Computed values

Crystal & Symmetry & Functional & ΔEf [eV/atom] \\
\hline
TiPdGe & P-62m & PBE & -0.68 \\
trigonal AgZr2Se4 & P-3m1, no. 164 & r²SCAN+D4 & -1.23 \\
monoclinic ThZrO4 & P2/c, no. 13 & HSE06 & -3.78 \\
NbMn2H7 & Cc & r²SCAN & 0.00 \\
La3MgBi5 & P63/mcm & r²SCAN & -0.87 \\
tetragonal YRh2Ge2 & I4/mmm, no. 139 & PBE & -0.89 \\
orthorhombic barium disilicide & Pnma, no. 62 & LAK & -0.22 \\
tetragonal NdRhIn5 & P4/mmm, no. 123 & r²SCAN & -0.58 \\
CsLiSO4 & F-43m & r²SCAN & -2.05 \\
orthorhombic Ag2MnTe2 & Ibam, no. 72 & PBE & -0.10 \\
Hf3RhPt3 & R-3 & r²SCAN & -1.13 \\
NaHg2O2I & P6222 & PBE & -0.72 \\